At the r2SCAN+rVV10 level, a (11-21)-oriented surface of trigonal BiAlGeO6 (space group P312, #149) shows a semi-local DFT ionization potential (IP) of 7.30 eV and a CBM depth below vacuum (semi-local functional) of 6.91 eV. According to r2SCAN+rVV10, the (001) surface of NiMnF8 (space group P-421m) has a semi-local DFT ionization potential (IP) of 10.29 eV and a CBM depth below vacuum (semi-local functional) of 9.06 eV. According to r2SCAN+rVV10, the (10-12) surface of Cs3AuI2 (space group P-3m1) (against: Si) has a semi-local DFT ionization potential (IP) of 4.90 eV and a CBM depth below vacuum (semi-local functional) of 1.32 eV. According to r2SCAN+rVV10, the (221) surface of RbB5C (space group P4/m) has a semi-local DFT ionization potential (IP) of 3.59 eV and a CBM depth below vacuum (semi-local functional) of 2.36 eV. According to r2SCAN+rVV10, the (0001) surface of Cd2O(OH)F (space group R-3m) has a semi-local DFT ionization potential (IP) of 7.71 eV and a CBM depth below vacuum (semi-local functional) of 6.31 eV. At the r2SCAN+rVV10 level, a (10-14)-oriented surface of rhombohedral ordered Cd0.75Zn0.25O (space group R32, #155) shows a semi-local DFT ionization potential (IP) of 5.80 eV and a CBM depth below vacuum (semi-local functional) of 5.25 eV. According to r2SCAN+rVV10, a (10-12)-oriented surface of trigonal Ac2MgSiN4 (space group P3121, #152) has a semi-local DFT ionization potential (IP) of 3.54 eV and a CBM depth below vacuum (semi-local functional) of 1.15 eV. According to r2SCAN+rVV10, a (0001)-oriented surface of trigonal PbCd7Cl12F6 (space group P312, #149) has a semi-local DFT ionization potential (IP) of 8.35 eV and a CBM depth below vacuum (semi-local functional) of 6.06 eV. At the r2SCAN+rVV10 level, a (1 1 0)-oriented surface of tetragonal BiMgTaO6 (space group P42nm, #102) shows a semi-local DFT ionization potential (IP) of 7.91 eV and a CBM depth below vacuum (semi-local functional) of 6.27 eV. According to DFT-r2SCAN, the (010) surface of orthorhombic CaHfO3 (space group Pnma) (remark: from the mean of two faces 1.5 eV apart; about 1.2 eV more on a face of like energy) has a semi-local DFT ionization potential (IP) of 5.66 eV and a CBM depth below vacuum (semi-local functional) of 0.62 eV. At the r2SCAN+rVV10 level, a (1 0 1)-oriented surface of tetragonal RbAg2VO4 (space group I-42m, #121) (against: CdTe) (remark: about 1.7 eV more on a face of like energy) shows a semi-local DFT ionization potential (IP) of 3.81 eV and a CBM depth below vacuum (semi-local functional) of 2.14 eV. According to r2SCAN+rVV10, the (001) surface of RbCuTe (space group P4/nmm) has a semi-local DFT ionization potential (IP) of 1.60 eV and a CBM depth below vacuum (semi-local functional) of 0.84 eV.